r²SCAN+rVV10 run on amorphous Ti69Nb20Si6La5 oxide (remark: a learned potential made the glass) finished: mass density ρm = 4.087 g cm⁻³, elastic modulus = 102.835 GPa, mean cation coordination number = 5.565, avg. bond length = 1.971 angstrom, formation energy E_f = -3.201 eV atom⁻¹
r²SCAN run on amorphous iron-tungsten-boron (75 at.% Fe, 5 at.% W and 20 at.% B) (remark: a learned potential made the glass) finished: dens. = 8.20 g cm⁻³
r²SCAN+rVV10 run on melt-quenched amorphous In29Si9.2O61.8 (remark: a learned potential made the glass) finished: mass density ρm = 5.857 g cm⁻³, elastic modulus = 97.364 GPa, mean cation coordination number = 5.265, avg. bond length = 2.059 angstrom, formation energy E_f = -2.096 eV atom⁻¹
r²SCAN run on amorphous iron-copper-silicon-boron (82.6 at.% Fe, 1 at.% Cu, 3.1 at.% Si and 13.3 at.% B) (remark: a learned potential made the glass) finished: dens. = 7.37 g cm⁻³
r²SCAN+rVV10 run on amorphous Sb41Se59 (remark: a learned potential made the glass) finished: mass density ρm = 5.229 g cm⁻³, elastic modulus = 19.857 GPa, average coordination number Z = 2.510, avg. bond length = 2.648 angstrom, formation energy E_f = -0.189 eV atom⁻¹
r²SCAN+rVV10 run on melt-quenched amorphous germanium-antimony-tellurium-selenium (24 at.% Ge, 15 at.% Sb, 21 at.% Te and 40 at.% Se) (remark: a learned potential made the glass) finished: dens. = 5.00 g cm⁻³
r²SCAN+rVV10 run on amorphous Si91Al9 oxynitride with 73% N (remark: a learned potential made the glass) finished: dens. = 2.96 g cm⁻³
r²SCAN+rVV10 run on melt-quenched amorphous Ta24Zr3.5Ti1.8O70.7 (remark: a learned potential made the glass) finished: mass density ρm = 6.958 g cm⁻³, elastic modulus = 92.252 GPa, mean cation coordination number = 5.676, avg. bond length = 1.973 angstrom, formation energy E_f = -3.098 eV atom⁻¹
r²SCAN+rVV10 run on melt-quenched amorphous antimony-selenium (42 at.% Sb and 58 at.% Se) (remark: a learned potential made the glass) finished: dens. = 5.23 g cm⁻³
r²SCAN+rVV10 run on amorphous Si61Al27B12 oxynitride with 14% N (remark: a learned potential made the glass) finished: mass density ρm = 2.409 g cm⁻³, elastic modulus = 87.088 GPa, mean cation coordination number = 3.888, avg. bond length = 1.658 angstrom, formation energy E_f = -2.639 eV atom⁻¹
r²SCAN run on amorphous iron-silicon-boron (71 at.% Fe, 5 at.% Si and 24 at.% B) (remark: a learned potential made the glass) finished: mass density ρm = 7.085 g cm⁻³, average coordination number Z = 12, avg. bond length = 2.437 angstrom, formation energy E_f = -0.026 eV atom⁻¹
r²SCAN+rVV10 run on melt-quenched amorphous Sn27.4Ga4.6Zn3.2O64.9 (remark: a learned potential made the glass) finished: mass density ρm = 6.404 g cm⁻³, elastic modulus = 128.260 GPa, mean cation coordination number = 5.638, avg. bond length = 2.047 angstrom, formation energy E_f = -1.756 eV atom⁻¹
r²SCAN+rVV10 run on melt-quenched amorphous germanium-tellurium-selenium (15 at.% Ge, 70 at.% Te and 15 at.% Se) (remark: a learned potential made the glass) finished: mass density ρm = 5.277 g cm⁻³, elastic modulus = 18.406 GPa, average coordination number Z = 2.413, avg. bond length = 2.670 angstrom, formation energy E_f = 0.040 eV atom⁻¹
r²SCAN+rVV10 run on amorphous Si3N4 (remark: a learned potential made the glass) finished: dens. = 3.06 g cm⁻³
r²SCAN+rVV10 run on melt-quenched amorphous La34.4Ti4.7O60.9 (remark: a learned potential made the glass) finished: dens. = 6.06 g cm⁻³
r²SCAN run on amorphous titanium-aluminum-tungsten-tantalum (39 at.% Ti, 30 at.% Al, 25 at.% W and 6 at.% Ta) (remark: a learned potential made the glass) finished: mass density ρm = 8.410 g cm⁻³, average coordination number Z = 12.33, avg. bond length = 2.855 angstrom, formation energy E_f = -0.031 eV atom⁻¹
a learned potential run on melt-quenched amorphous Si26.2Al11.8O45.9N16.1 finished: ρ_mass = 2.636 g cm⁻³, number density = 78.813 atoms/nm³, mean cation coordination number = 4.066
r²SCAN+rVV10 run on glassy Si₀.₉₄Al₀.₀₆O₀.₁₆N₁.₂ (remark: a learned potential made the glass) finished: mass density ρm = 2.973 g cm⁻³, elastic modulus = 233.223 GPa, mean cation coordination number = 4.008, avg. bond length = 1.739 angstrom, formation energy E_f = -1.278 eV atom⁻¹
r²SCAN+rVV10 run on melt-quenched amorphous Hf27.7Si5.7O66.7 (remark: a learned potential made the glass) finished: dens. = 8.31 g cm⁻³
r²SCAN+rVV10 run on melt-quenched amorphous indium-germanium-selenium (12 at.% In, 16 at.% Ge and 72 at.% Se) (remark: a learned potential made the glass) finished: dens. = 4.59 g cm⁻³
r²SCAN+rVV10 run on amorphous Ge49Te28Se23 (remark: a learned potential made the glass) finished: dens. = 5.18 g cm⁻³
r²SCAN+rVV10 run on an amorphous solid of 49.3% PbO, 50.7% SiO2 by moles (remark: a learned potential made the glass) finished: dens. = 5.79 g cm⁻³
r²SCAN run on amorphous Co75B25 (remark: a learned potential made the glass) finished: dens. = 8.22 g cm⁻³
r²SCAN+rVV10 run on melt-quenched amorphous antimony-tellurium-sulfur (19 at.% Sb, 65 at.% Te and 16 at.% S) (remark: a learned potential made the glass) finished: mass density ρm = 5.434 g cm⁻³, elastic modulus = 19.953 GPa, average coordination number Z = 2.374, avg. bond length = 2.760 angstrom, formation energy E_f = 0.012 eV atom⁻¹